Formula; Symmetry; System; Method; Remark; Result
amorphous In-Zn-O with In:Zn = 2:1; -; "O atom (bonded to 4 In; 2.90 Å from the defect) at an O vacancy holding one H (charge +1; as H on metal; the missing O was bonded to 3 In and 1 Zn; nearest metals In at 1.9 Å, In at 2.3 Å, In at 2.3 Å, Zn at 2.7 Å and In at 3.3 Å)"; HSE06 on r2SCAN geometries; "such values missed their lab check; a learned potential made the glass"; ¹⁷O quadrupolar coupling constant C_Q 3.60 MHz
tetragonal (P42/nmc) phase of ZrO2 doped with Zn on 3.12% of cation sites, with 1.56% of the O sites vacant for charge compensation; -; Zr31ZnO63 SQS supercell, one configuration, matched to the polar phase's (111) plane at 0% biaxial strain, own lowest-energy orientation; PBEsol; the same calculation in r2SCAN+rVV10 missed its lab check; ΔE vs. polar Pca21 film 13.0 meV per formula unit
amorphous In-Ga-O with In:Ga = 2:1; -; "In atom (bonded to 6 O; 2.44 Å from the defect) at interstitial H (charge +1; as a hydroxyl; nearest metals Ga at 2.3 Å, In at 2.4 Å, Ga at 2.6 Å, In at 3.0 Å and In at 3.4 Å)"; r²SCAN; "such values missed their lab check, which had only other elements; a learned potential made the glass"; "¹¹⁵In C_Q -265 MHz; electric field gradient asymmetry parameter 0.80"
amorphous SiO2 with Si-CH3 at a density of 4.1 nm⁻²; -; one impact of a neutral 25 eV H atom, perpendicular incidence, path missing H (1.2 Å above the top) by 0.98 Å and H (1.4 Å above the top) by 1.54 Å, slab temperature 0 K, depth origin at the host's highest atom, increasing downward; r2SCAN molecular dynamics; "one trajectory, not a mean; a learned potential made the glass"; "projectile kinetic energy Ek at time 5.7 fs 23.51 eV; projectile kinetic energy Ek at time 6.6 fs 23.89 eV; projectile kinetic energy Ek at time 11.2 fs 24.51 eV; projectile kinetic energy Ek at time 15.9 fs 21.08 eV; projectile kinetic energy Ek at time 17.5 fs 13.88 eV; projectile kinetic energy Ek at time 19.3 fs 18.97 eV"
Si(100)-(2×1), with one OH and one H on each dimer, and every OH on the same side of the row; -; gain peak (mostly the Si-H stretch of SiH bonded to three Si) in the infrared difference spectrum (after less before, reacting groups only, field normal to the surface, 20 cm-1 line width) of the step O-H* + O-MoO2Cl* → (O)2MoO2* + HCl (earlier: MoO2Cl2 binds at O-H and loses Cl as HCl), 1.2 nm² cell; r2SCAN+rVV10; the product may have lower forms; ω_harm 2180 1/cm
P21/c HfO2 with S substituting for 1.56% of the anions; -; fully relaxed Hf32O63S supercell; HSE06; -; "εr^S (static, mean) 17.6; lowest principal static κ at fixed strain 14.8; ε2^S (static, ε1^S ≤ ε2^S ≤ ε3^S, principal values) 18.1; largest principal static dielectric constant at fixed strain 19.9"
Sn-doped AlSb (F-43m, 5.4×10²⁰ cm⁻³, 3.12% of Al sites substituted); -; ordered neutral dopants, r2SCAN+rVV10 lattice parameters of the pristine host, spin-orbit coupling neglected; TASK on r2SCAN geometries; not checked against measurements; "calculated mean in-gap impurity-band position ⟨EIB⟩ − E_VBM (majority spin) 1.63 eV; calculated E_min − E_VBM for the majority-spin impurity band in the gap 1.29 eV; calculated in-gap impurity band (IB) upper edge for majority spin (VBM = 0) 1.73 eV; electron filling of the in-gap majority-spin dopant band 92 %; Sn-projected weight of the in-gap impurity band (majority spin) 21 %; combined contribution of the sites adjacent to the Sn dopant to the spin-majority defect band in the gap 54 %"
amorphous oxide with a metal composition of In:Ga:Zn = 3:2:1; -; "Zn atom (bonded to 5 O; 2.48 Å from the defect) at an O vacancy (charge 0; the missing O was bonded to 1 In, 2 Ga and 1 Zn; nearest metals Ga at 1.8 Å, In at 1.8 Å, Zn at 2.5 Å, Ga at 2.5 Å and Ga at 3.5 Å)"; LAK on r2SCAN geometries; "such values missed their lab check; a learned potential made the glass"; C_Q(⁶⁷Zn) 27.0 MHz
gas-phase ion-pair formation e⁻ + Hf(EtCp) → Hf⁺ + EtCp⁻ + e⁻; -; -; CCSD(T)//ωB97X-D3(BJ); "not checked against measurements; spin-contaminated; an atom's spin-orbit lowering may be too small"; 0 K thermochemical limit for the reaction 9.06 eV
monoclinic HfO2; P21/c; N on O's site next to Sn on Hf's site, charge +2, spin 1/2, on the O site with 3 Hf at a mean 2.08 Å, about C1 symmetry, nucleus: Sn with 6 O at 2.01 to 2.21 Å, part of the defect, 3.15 Å from the atom with the most spin; DD-PBE0 on HSE06 geometries; the isotropic part lacks core polarization; "isotropic ¹¹⁹Sn hyperfine coupling constant A_iso -0.73 MHz; anisotropic ¹¹⁹Sn hyperfine coupling constant b (A∥ = a + 2b) -0.86 MHz"
gas-phase protolysis Ru(Me-amd)2(CO)2 + CH3CH(CH3)OH → Ru(CH3CH(CH3)O)(Me-amd)(CO)2 + HMe-amd; -; HMe-amd: N,N'-dimethylacetamidine, Me-amd: N,N'-dimethylacetamidinate; transition-state theory with Eckart tunneling on PW6B95-D3(BJ)//ωB97X-D3(BJ); the same calculation in ωB97M-V missed its lab check on rates; "log10(k∞/cm³ molecule⁻¹ s⁻¹) at 100 °C -24.0; log10(k∞/cm³ molecule⁻¹ s⁻¹) at 200 °C -21.0; log10(k∞/cm³ molecule⁻¹ s⁻¹) at 300 °C -20.0; log10(k∞/cm³ molecule⁻¹ s⁻¹) at 400 °C -19.4"
bare Pd(111); -; "C atom (in CH3; bonded to 3 H, and to Pd of the surface; one of 2 alike) of reacted GaMe3 (split into CH3Ga (on Pd) and 2 × CH3 (on Pd)), coverage 0.95 per nm²"; PBEsol ΔSCF on r2SCAN+rVV10 geometries; "its lab check passed, but had no case like this; other products may be lower"; binding energy of the C 1s photoemission line (zero at the Fermi level, calibrated using one measured line) 282.92 eV
zircon-type hafnium(IV) silicate; -; pair made of interstitial hydrogen and titanium replacing hafnium, charge 0, C1 symmetry, local vibrational mode: the 2nd highest of 3, in a phonon gap; RPBE at r2SCAN's lattice; its lab check passed, but had no case like this; harmonic vibrational wavenumber 791 1/cm
GaAlAs2 (P-4m2) with Be on 12.5% of the Ga sites (1.4×10²¹ cm⁻³); -; ordered alloy, periodic array of neutral dopants, at the undoped r2SCAN lattice, no spin-orbit coupling; LAK on r2SCAN geometries; not checked against measurements; "energy of the zone-centre electron valley measured from the conduction-band edge, without doping 0.142 eV; Gamma-valley energy shift with respect to the CB edge due to doping -0.016 eV; EC at 0.94 of ΓM minus E_CBM (undoped host) 0.247 eV; change on doping in the energy of the conduction valley at 0.94 of the way from Γ to M relative to the band edge -0.038 eV"
HfS2 (P-3m1) with 4.17% of the Hf sites occupied by Re (6.2×10²⁰ cm⁻³); -; bulk layered host at its undoped r2SCAN+rVV10 lattice constants, regularly spaced neutral dopants, without spin-orbit effects; r2SCAN on r2SCAN+rVV10 geometries; not checked against measurements; "mean energy of the minority-spin Re d level in the conduction band relative to the VBM 1.38 eV; bottom of the minority-spin rhenium d level in the conduction band above the valence band edge 1.21 eV; top of the minority-spin Re d-derived conduction-band states, measured from the valence band maximum 1.45 eV; occupancy of the minority-spin Re d level in the conduction band 0.0 %; Re character of the minority-spin Re d resonance in the conduction band 47 %"
InAs(110) at zero adsorbate coverage; -; "etch step (*As)2(*AsF)InF → the surface without it + InF(g) (InF leaving; once the site has reacted with 1 F2), 1.57 nm² slab cell"; HSE06-D3(BJ)//r2SCAN+rVV10; not checked against measurements; "ΔE_rxn including desorption of the products 2.60 eV; energy change on desorption of the gaseous product 1.67 eV"